Computed values

the study of doping limits (r2SCAN, against HSE06's band edges) predicts that ClO₃SmTi [C2/m] has an EF − EV at the p-type doping limit of 1.94 eV.